Calculated properties

the intermediate in the aqueous cleavage of the Cd-Te bond of Cd(OH)(H2O)2-TeH (a cluster model of CdTe) by HBr (3 further explicit waters, etchant at 1 mol/L, its parts already together, a path on which the metal first binds the new group; at this point: with the bond whole and a new group other than water on the metal) was studied in ωB97M-V/SMD//B3LYP-D4, where its Cd-Te Wiberg bond order (bond to the leaving group) equals 0.46, its intrinsic atomic orbital charge on the central Cd equals 1.35 e, its intrinsic atomic orbital charge on the leaving Te equals -0.59 e and its Cd-Br Wiberg bond order (new bond) equals 0.25.